DFT results

CaYPtZn [Amm2] by r2SCAN meta-GGA -> 450 nm reflectance 50 %, 550 nm reflectance 60 %, 633 nm reflectance 65 %, 650 nm reflectance 65 %
ZnGa2Al9 [P4/mmm] by r2SCAN meta-GGA -> 450 nm reflectance 91 %, 550 nm reflectance 90 %, 633 nm reflectance 88 %, 650 nm reflectance 87 %
hexagonal NiSc6Sn2 [P-62m, hexagonal] by r2SCAN meta-GGA -> 450 nm reflectance 42 %, 550 nm reflectance 44 %, 633 nm reflectance 38 %, 650 nm reflectance 40 %
tetragonal Ca2GaSi3Zn4 [P-4m2, tetragonal] by r2SCAN meta-GGA -> 450 nm reflectance 55 %, 550 nm reflectance 48 %, 633 nm reflectance 46 %, 650 nm reflectance 45 %
monoclinic InSeTe2Y4 [P2/m, monoclinic] by r2SCAN+rVV10 -> 450 nm reflectance 31 %, 550 nm reflectance 36 %, 633 nm reflectance 37 %, 650 nm reflectance 38 %
tetragonal AgSc2Sn [P4/mmm, tetragonal] by r2SCAN meta-GGA -> 450 nm reflectance 41 %, 550 nm reflectance 41 %, 633 nm reflectance 41 %, 650 nm reflectance 42 %
tetragonal NiTiZr [P4/nmm, tetragonal] by r2SCAN meta-GGA -> 450 nm reflectance 49 %, 550 nm reflectance 51 %, 633 nm reflectance 54 %, 650 nm reflectance 54 %
rhombohedral Co2GaSr [R-3m, rhombohedral] by r2SCAN meta-GGA -> 450 nm reflectance 48 %, 550 nm reflectance 48 %, 633 nm reflectance 49 %, 650 nm reflectance 50 %
tetragonal Al2SnZn2 [I4/mmm, tetragonal] by r2SCAN meta-GGA -> 450 nm reflectance 83 %, 550 nm reflectance 83 %, 633 nm reflectance 81 %, 650 nm reflectance 81 %
tetragonal Mg2RuSc3 [P4/mmm, tetragonal] by r2SCAN meta-GGA -> 450 nm reflectance 50 %, 550 nm reflectance 49 %, 633 nm reflectance 55 %, 650 nm reflectance 56 %
orthorhombic BaPd3Si [Imma, orthorhombic] by r2SCAN meta-GGA -> 450 nm reflectance 53 %, 550 nm reflectance 52 %, 633 nm reflectance 50 %, 650 nm reflectance 50 %
monoclinic In5Ir2La4 [P2/m, monoclinic] by r2SCAN meta-GGA -> 450 nm reflectance 51 %, 550 nm reflectance 55 %, 633 nm reflectance 58 %, 650 nm reflectance 59 %
Pt2Zn [Pnma] by r2SCAN meta-GGA -> 450 nm reflectance 60 %, 550 nm reflectance 67 %, 633 nm reflectance 67 %, 650 nm reflectance 68 %
Sc3NiCu2 [Cmmm] by r2SCAN meta-GGA -> 450 nm reflectance 33 %, 550 nm reflectance 34 %, 633 nm reflectance 42 %, 650 nm reflectance 45 %
orthorhombic Pd8Sc2Si [Immm, orthorhombic] by r2SCAN meta-GGA -> 450 nm reflectance 53 %, 550 nm reflectance 51 %, 633 nm reflectance 52 %, 650 nm reflectance 52 %
hexagonal As2Pt2SrY [P6_3/mmc, hexagonal] by r2SCAN meta-GGA -> 450 nm reflectance 29 %, 550 nm reflectance 42 %, 633 nm reflectance 46 %, 650 nm reflectance 47 %
tetragonal As4Ba2Pd3Sc [P-4m2, tetragonal] by r2SCAN meta-GGA -> 450 nm reflectance 38 %, 550 nm reflectance 34 %, 633 nm reflectance 34 %, 650 nm reflectance 33 %
monoclinic C4IrLa3 [C2/m, monoclinic] by r2SCAN meta-GGA -> 450 nm reflectance 36 %, 550 nm reflectance 37 %, 633 nm reflectance 47 %, 650 nm reflectance 48 %
rhombohedral MgNi3Si6 [R-3m, rhombohedral] by r2SCAN meta-GGA -> 450 nm reflectance 46 %, 550 nm reflectance 44 %, 633 nm reflectance 43 %, 650 nm reflectance 43 %
CaCu [Pnma] by r2SCAN meta-GGA -> 450 nm reflectance 53 %, 550 nm reflectance 72 %, 633 nm reflectance 69 %, 650 nm reflectance 69 %
La6CoIn2 [C2/m] by r2SCAN meta-GGA -> 450 nm reflectance 50 %, 550 nm reflectance 54 %, 633 nm reflectance 56 %, 650 nm reflectance 56 %
orthorhombic Sb4Sc3Zr [Cmmm, orthorhombic] by r2SCAN+rVV10 -> 450 nm reflectance 43 %, 550 nm reflectance 45 %, 633 nm reflectance 44 %, 650 nm reflectance 43 %
tetragonal AuNb2Rh [P4/mmm, tetragonal] by r2SCAN meta-GGA -> 450 nm reflectance 51 %, 550 nm reflectance 64 %, 633 nm reflectance 68 %, 650 nm reflectance 68 %
orthorhombic GaGePt4Sc2 [Amm2, orthorhombic] by r2SCAN meta-GGA -> 450 nm reflectance 47 %, 550 nm reflectance 50 %, 633 nm reflectance 51 %, 650 nm reflectance 51 %
cubic Co4S8Zn [F-43m, cubic] by r2SCAN meta-GGA -> 450 nm reflectance 43 %, 550 nm reflectance 41 %, 633 nm reflectance 38 %, 650 nm reflectance 38 %
monoclinic LaPdZn11 [C2/m, monoclinic] by r2SCAN meta-GGA -> 450 nm reflectance 66 %, 550 nm reflectance 68 %, 633 nm reflectance 66 %, 650 nm reflectance 66 %
tetragonal Fe5Hf4Sc [P4/mmm, tetragonal] by r2SCAN meta-GGA -> 450 nm reflectance 50 %, 550 nm reflectance 49 %, 633 nm reflectance 52 %, 650 nm reflectance 53 %
tetragonal AuO2PdRb5 [P4/mmm, tetragonal] by r2SCAN+rVV10 -> 450 nm reflectance 11 %, 550 nm reflectance 9 %, 633 nm reflectance 18 %, 650 nm reflectance 21 %
monoclinic Pd2TaTe3 [P2_1/m, monoclinic] by r2SCAN+rVV10 -> 450 nm reflectance 42 %, 550 nm reflectance 42 %, 633 nm reflectance 40 %, 650 nm reflectance 40 %
cubic AgCu4Sm [F-43m, cubic] by r2SCAN meta-GGA -> 450 nm reflectance 50 %, 550 nm reflectance 59 %, 633 nm reflectance 59 %, 650 nm reflectance 59 %
orthorhombic Al3Ti2Zn [Cmmm, orthorhombic] by r2SCAN meta-GGA -> 450 nm reflectance 47 %, 550 nm reflectance 55 %, 633 nm reflectance 56 %, 650 nm reflectance 56 %
rhombohedral InPd2Sc4Zn [R-3m, rhombohedral] by r2SCAN meta-GGA -> 450 nm reflectance 36 %, 550 nm reflectance 34 %, 633 nm reflectance 35 %, 650 nm reflectance 36 %